Simulation summary

Formula; Symmetry; Case; Functional; Remark; Result
TiGe2O6; C2, #5; -3% uniaxial strain parallel to [001]; DFT-PBEsol; doubtful; hole mass (harmonic mean over directions) 3.422 m_e
ordered SnS0.5Se0.5; Pmn21, #31; +3% (010) biaxial strain; DFT (LDA); -; hole mass (harmonic mean over directions) 0.564 m_e
Ta2O5; Pmmn, #59; +0.75% (001) biaxial strain; vdW-DF; -; hole mass (harmonic mean over directions) 2.245 m_e
Hg2ZnTe3; C2; -1% biaxial strain in the (001) plane; RPBE+D3; -; "hole mass (harmonic mean over directions) 0.515 m_e; energy relative to the unstrained cell 0.878 meV/atom; mean in-plane stress, positive in tension -0.452 GPa"
ordered Hf0.75Zr0.25O2; Amm2, #38; biaxially strained by +1.5% in the (001) plane, cell otherwise fixed; DFT-PBE; doubtful; "hole mass (harmonic mean over directions) 1.492 m_e; energy relative to the unstrained cell 8.446 meV/atom"
Si2GeO6; C2, #5; +1.5% (001) biaxial strain; DFT-PBEsol; doubtful; hole mass (harmonic mean over directions) 3.202 m_e
ordered MoS1.5Se0.5; P-3m1, #164; under +1.5% shear between [1-100] and [11-20]; GFN1-xTB (tight binding); -; "hole mass (harmonic mean over directions) 1.087 m_e; energy relative to the unstrained cell 0.669 meV/atom; shear stress 0.770 GPa"
HfSi3O8; P2/m, #10; constrained to the GeSi3O8 lattice; rev-vdW-DF2; -; hole mass (harmonic mean over directions) 1.518 m_e